Simulation summary

SnGe3Si8 (P3m1), neutral Ge vacancy (site 1 of 3), 36 atoms per supercell / GFN1-xTB (tight binding) / theoretical E_gap (HOMO-LUMO): 0.000 eV
CdAg (R-3m) / MS2 / DOS within ~0.4 eV of E_F: 0.250 states/eV per atom
palladium (Fm-3m), Pt on a lattice site, 1/27 substitution / DFT (PBEsol) (remark: doubtful) / DOS within ~0.4 eV of E_F: 1.647 states/eV per atom
Zn3Al5 (P2/m) / DFT (PBEsol) / DOS within ~0.4 eV of E_F: 0.327 states/eV per atom